First-principles data

DFT-PBEsol predicts that In5As4Sb (I-4) has a bulk modulus of 53 GPa.
DFT-PBEsol predicts that cubic CaBaGe₂O₆ (Fm3̄m) has a bulk modulus of 175 GPa.
DFT-r2SCAN gives CuHg2BSe2S2 (Pmn21) a bulk modulus of 69 GPa.
DFT-PBEsol gives trigonal ZnCo₂Ge₂ (P3̄m1) a bulk modulus of 158 GPa.
BEEF-vdW predicts that Zr4PdHg (P4/mmm) has a bulk modulus of 108 GPa.
PET-MAD-S 1.6 (machine-learned potential) gives Ga3BP4 (Pmm2) a bulk modulus of 93 GPa.
PET-OMat-S (machine-learned potential) predicts that Nb2W2TiC5 (P3m1) has a bulk modulus of 292 GPa.
DFT-PBEsol gives CaTlO6I (P312) a bulk modulus of 88 GPa.